According to optB86b-vdW on r2SCAN geometries, aluminum substituting for titanium (Al_Ti) in TiSi (No. 62) (rich limits set by the pure elements or spontaneous vacancies, ignoring other compounds) (remark: not checked against measurements) has an Al impurity formation energy in the Ti-rich limit, referenced to bulk Al of 2.74 eV and an Al impurity formation energy in the Si-rich limit, referenced to bulk Al of 1.19 eV.
According to r2SCAN+rVV10 on rescaled r2SCAN geometries, an interstitial iodine atom (Iᵢ) in AlRh (No. 221) (most stable site, I next to 2 Al and 4 Rh, host Al displaced off the lattice sites, I taken from HI with release of H2) (remark: not checked against measurements; the small cell strains the interstitial, raising its energy) has a heat of solution without zero-point correction of 12.55 eV and an energy of dissolution (r2SCAN ZPVE included) of 12.59 eV.
According to optB86b-vdW on r2SCAN geometries, yttrium substituting for tantalum (Y_Ta) in TaN (No. 189) (the lowest of the inequivalent sites, rich limits set by the pure elements or spontaneous vacancies, ignoring other compounds) (remark: not checked against measurements; may not be converged with the cell's size) has an Y impurity formation energy in the Ta-rich limit, referenced to bulk Y of -0.63 eV and an Y impurity formation energy in the N-rich limit, referenced to bulk Y of -3.31 eV.
At the optB86b-vdW on r2SCAN geometries level, an interstitial cadmium atom (Cdᵢ) in TaTiN₂ (No. 141) (an ordered alloy) (remark: not checked against measurements; it pushes an atom of Ta off its site) shows a heat of solution of Cd from bulk cadmium of 12.14 eV.
At the PBEsol on r2SCAN geometries level, cadmium substituting for silicon (Cd_Si) in NiSi (No. 62) (rich limits set by the pure elements or spontaneous vacancies, ignoring other compounds) (remark: not checked against measurements) shows a Cd impurity formation energy in the Ni-rich limit, referenced to bulk Cd of 0.57 eV and a Cd impurity formation energy in the Si-rich limit, referenced to bulk Cd of 1.75 eV.
According to PBE0-D3(BJ) on r2SCAN+rVV10 geometries, one N2 molecule in amorphous La2Si2O7 (at one cell's lowest site, centred 1.54 Å from the nearest atom of the undisturbed glass, closest contact N to La 2.73 Å) (remark: not checked against measurements; a learned potential made the glass; bonds of the glass change) has a solution energy (relative to the free gas, negative if bound) of 0.26 eV.
According to PBEsol on r2SCAN geometries, bismuth substituting for nitrogen (Bi_N) in Ta₂N (No. 162) (the lowest of the inequivalent sites) (remark: not checked against measurements) has a dissolution energy of Bi with bulk Bi and N₂ as reference states of 12.20 eV.
At the r2SCAN meta-GGA level, interstitial Sb in NiSi2 (Fm-3m) (remark: not checked against measurements; it pushes an atom of Si off its site) shows a heat of solution of Sb from bulk antimony of 6.48 eV.